DFT results

LuIn3 [Pm-3m] / GGA-PBEsol / B$_0$ 63 GPa
tetragonal ordered In$_{0.25}$Ga$_{0.5}$Sc$_{0.25}$N [P$\bar{4}$2m] / GGA-PBEsol / B$_0$ 160 GPa
tetragonal Mn$_6$OsPtN$_2$ [P4/mmm] / PET-OMat-S (machine-learned potential) / B$_0$ 131 GPa
Ta4N [Pm-3m] / SevenNet-0 (machine-learned potential) / B$_0$ 196 GPa
rhombohedral CsGeCl$_3$ [R3m] / LDA / B$_0$ 21 GPa
monoclinic CuGaSSe [Cc] / PET-OMat-S (machine-learned potential) / B$_0$ 67 GPa
monoclinic Ga$_5$AlN$_6$ [Pm] / PET-OMat-S (machine-learned potential) / B$_0$ 170 GPa
NaScN2I2 [P4/mbm] / PET-OMat-S (machine-learned potential) / B$_0$ 28 GPa
cubic MgNiCo$_4$O$_8$ [F$\bar{4}$3m] / PET-OMat-S (machine-learned potential) / B$_0$ 192 GPa
trigonal MnPtNi [P3m1] / PET-OMat-S (machine-learned potential) (remark: not the ground state) / B$_0$ 135 GPa
trigonal ordered GaP$_{0.5}$As$_{0.5}$ [P3m1] / GGA-PBE / B$_0$ 68 GPa
cubic Sc$_3$SnGe [Pm$\bar{3}$m] / GGA-PBEsol / B$_0$ 67 GPa
cubic PbTiO$_3$ [Pm$\bar{3}$m] / GGA-PBE / B$_0$ 181 GPa; vs experimental value: PbTiO3 (tetragonal perovskite, P4mm): bulk modulus 88 GPa (single crystal, Brillouin light scattering)
ScInN2 [P4/mmm] / LDA / B$_0$ 210 GPa
hexagonal BaBe$_3$O$_4$ [P$\bar{6}$2c] / GGA-PBE / B$_0$ 133 GPa
monoclinic ordered Hf$_{0.5}$Ti$_{2.5}$WC$_4$ [C2/m] / GGA-PBE / B$_0$ 275 GPa
SnGeSi2O8 [C2] / rigid-ion Morse (force field) / B$_0$ 5 GPa
tetragonal TaRuCu$_2$ [P4/mmm] / PET-OMat-S (machine-learned potential) / B$_0$ 202 GPa
trigonal Pb$_3$Hf$_2$SnO$_9$ [P3m1] / MACE-MPA-0 (machine-learned potential) / B$_0$ 130 GPa
monoclinic YScAlN$_3$ [Cm] / PET-OMat-S (machine-learned potential) / B$_0$ 160 GPa
orthorhombic ordered Sn$_{0.25}$Ge$_{0.5}$Si$_{0.25}$O$_2$ [Cmmm] / GGA-PBEsol / B$_0$ 229 GPa
antifluorite Li2S [Fm-3m] / PBE+D4 / B$_0$ 44 GPa; vs experimental value: bulk modulus 52 GPa
Mg2Ag3In3 [P-6m2] / LDA / B$_0$ 78 GPa
monoclinic ordered Hf$_{0.25}$Zr$_{0.375}$Ti$_{0.375}$N [P2/m] / SevenNet-l3i5 (machine-learned potential) / B$_0$ 251 GPa